Calculated properties

* tetragonal MoAl₄ [I4/m]: DFT-PBEsol calculated E_g 0.00 eV
* tetragonal CrPt₂Ga [P4/mmm]: DFT-HSE06 calculated E_g 0.00 eV
* orthorhombic SnPbGe₄Si₁₀ [Amm2]: TASK calculated E_g 0.73 eV
* HgZn3STe3 [R3m], +1.5% biaxial strain in the (0001) plane, other dimensions held: DFT-PBEsol calculated E_g 0.00 eV
* trigonal Hf₅Mo₄ [P-3m1]: DFT-PBEsol calculated E_g 0.00 eV
* monoclinic HfTiS₂Se₂ [Cm]: HSE12s calculated E_g 0.81 eV
* trigonal KNiGaF₆ [P312], parallel spin configuration: HSEsol calculated E_g 6.32 eV
* Zr2PtS2Se4 [P3m1]: HSE06+D3(BJ) calculated E_g 0.72 eV
* monoclinic S [C2/c], +1.5% shear, axes [010] and [001]: HSE06+D3 calculated E_g 2.94 eV [experimental value: unstrained S (orthorhombic, Fddd): band gap = 2.6 eV]
* tetragonal C₄H₁₂I₂CuN₂₀ [P4nc]: PBEsol+DMFT calculated E_g 1.97 eV
* chalcopyrite CdGeP2 [I-42d]: WC calculated E_g 0.72 eV [experimental value: band gap = 1.72 eV (chalcopyrite, 300 K, direct, undoped)]
* tetragonal Ru₄AgGa₅ [P4/mmm]: DFT-HSE06 calculated E_g 0.00 eV
* Nb5Ag3 [C2/m]: LAK calculated E_g 0.00 eV
* La5Sn2O12 [C2/m]: DFT-HSE06 calculated E_g 0.00 eV
* hexagonal TaReGe [P-62m]: DFT (LDA) calculated E_g 0.00 eV
* cubic V₃NiN [Pm-3m], with the lattice vectors of V₃PtN: BEEF-vdW calculated E_g 0.00 eV